Calculated properties

Ta2VMoC4 (R3m)
functional: HSE
cell volume per atom: 10 Å^3/atom

Sn2Sb2Te5 (Cm, No. 8)
functional: BEEF-vdW
cell volume per atom: 36 Å^3/atom

In2Ga2N3Sb (Pm, No. 6)
functional: PET-OMat-S (machine-learned potential)
cell volume per atom: 18 Å^3/atom

SrLaAuSTe2 (Cmcm)
functional: GGA-PBEsol
cell volume per atom: 28 Å^3/atom